Calculated properties

compound	space group	case	functional	result
NiPtAuTa	I-4m2, #119	in the TaIrPtNi lattice	PBEsol	orientationally averaged ρλ figure of merit 14.51 10⁻¹⁶ Ω m²; ρ0λ within the basal plane 14.19 10⁻¹⁶ Ω m²; c-axis resistivity scaling figure of merit (ρ0λ) 15.20 10⁻¹⁶ Ω m²
SnTaCu	P6_3/mmc, #194	-	PBEsol	orientationally averaged ρλ figure of merit 12.54 10⁻¹⁶ Ω m²; ρ0λ within the basal plane 13.96 10⁻¹⁶ Ω m²; c-axis resistivity scaling figure of merit (ρ0λ) 10.42 10⁻¹⁶ Ω m²; Voigt-Reuss-Hill Poisson ratio ν_VRH 0.420
Ag5Ti	P4/mmm, #123	in the ZrAg5 lattice	PBEsol	orientationally averaged ρλ figure of merit 10.93 10⁻¹⁶ Ω m²; ρ0λ within the basal plane 9.739 10⁻¹⁶ Ω m²; c-axis resistivity scaling figure of merit (ρ0λ) 14.48 10⁻¹⁶ Ω m²
CuLa2Sr	P4mm, #99	-	PBEsol	orientationally averaged ρλ figure of merit 17.09 10⁻¹⁶ Ω m²; ρ0λ within the basal plane 15.78 10⁻¹⁶ Ω m²; c-axis resistivity scaling figure of merit (ρ0λ) 20.51 10⁻¹⁶ Ω m²; Voigt-Reuss-Hill Poisson ratio ν_VRH 0.241; longitudinal wave speed cL in a polycrystal 2.973 km s⁻¹; transverse sound velocity vt of the polycrystalline aggregate 1.736 km s⁻¹
InMoZr2	P4/mmm, #123	-	PBEsol	orientationally averaged ρλ figure of merit 14.23 10⁻¹⁶ Ω m²; ρ0λ within the basal plane 12.85 10⁻¹⁶ Ω m²; c-axis resistivity scaling figure of merit (ρ0λ) 18.14 10⁻¹⁶ Ω m²; Voigt-Reuss-Hill Poisson ratio ν_VRH 0.335; longitudinal wave speed cL in a polycrystal 4.798 km s⁻¹; transverse sound velocity vt of the polycrystalline aggregate 2.391 km s⁻¹
WRu3	I4/mmm	-	PBEsol	orientationally averaged ρλ figure of merit 6.184 10⁻¹⁶ Ω m²; ρ0λ within the basal plane 6.168 10⁻¹⁶ Ω m²; c-axis resistivity scaling figure of merit (ρ0λ) 6.218 10⁻¹⁶ Ω m²; Voigt-Reuss-Hill Poisson ratio ν_VRH 0.267; longitudinal wave speed cL in a polycrystal 6.360 km s⁻¹; transverse sound velocity vt of the polycrystalline aggregate 3.588 km s⁻¹
TiRuCu2	P4/mmm	-	PBEsol	orientationally averaged ρλ figure of merit 34.95 10⁻¹⁶ Ω m²; ρ0λ within the basal plane 38.82 10⁻¹⁶ Ω m²; c-axis resistivity scaling figure of merit (ρ0λ) 29.15 10⁻¹⁶ Ω m²; Voigt-Reuss-Hill Poisson ratio ν_VRH 0.312; longitudinal wave speed cL in a polycrystal 5.912 km s⁻¹; transverse sound velocity vt of the polycrystalline aggregate 3.091 km s⁻¹
IrCu2Al	I4/mmm	-	PBEsol	orientationally averaged ρλ figure of merit 8.751 10⁻¹⁶ Ω m²; ρ0λ within the basal plane 10.07 10⁻¹⁶ Ω m²; c-axis resistivity scaling figure of merit (ρ0λ) 6.928 10⁻¹⁶ Ω m²; Voigt-Reuss-Hill Poisson ratio ν_VRH 0.376
MgLa2Zn	P4/mmm	-	PBEsol	orientationally averaged ρλ figure of merit 16.45 10⁻¹⁶ Ω m²; ρ0λ within the basal plane 19.44 10⁻¹⁶ Ω m²; c-axis resistivity scaling figure of merit (ρ0λ) 12.57 10⁻¹⁶ Ω m²; Voigt-Reuss-Hill Poisson ratio ν_VRH 0.284; longitudinal wave speed cL in a polycrystal 3.591 km s⁻¹; transverse sound velocity vt of the polycrystalline aggregate 1.972 km s⁻¹
ZnPd2Zr	I4/mmm, #139	-	PBEsol	orientationally averaged ρλ figure of merit 33.84 10⁻¹⁶ Ω m²; ρ0λ within the basal plane 36.64 10⁻¹⁶ Ω m²; c-axis resistivity scaling figure of merit (ρ0λ) 29.34 10⁻¹⁶ Ω m²; Voigt-Reuss-Hill Poisson ratio ν_VRH 0.373
ZnAuTi	P6_3/mmc, #194	-	PBEsol	orientationally averaged ρλ figure of merit 13.90 10⁻¹⁶ Ω m²; ρ0λ within the basal plane 20.08 10⁻¹⁶ Ω m²; c-axis resistivity scaling figure of merit (ρ0λ) 8.612 10⁻¹⁶ Ω m²; Voigt-Reuss-Hill Poisson ratio ν_VRH 0.350; longitudinal wave speed cL in a polycrystal 4.365 km s⁻¹; transverse sound velocity vt of the polycrystalline aggregate 2.095 km s⁻¹
Cu3Ca	R-3m, #166	-	PBEsol	orientationally averaged ρλ figure of merit 10.75 10⁻¹⁶ Ω m²; ρ0λ within the basal plane 8.834 10⁻¹⁶ Ω m²; c-axis resistivity scaling figure of merit (ρ0λ) 18.96 10⁻¹⁶ Ω m²; Voigt-Reuss-Hill Poisson ratio ν_VRH 0.302; longitudinal wave speed cL in a polycrystal 4.382 km s⁻¹; transverse sound velocity vt of the polycrystalline aggregate 2.334 km s⁻¹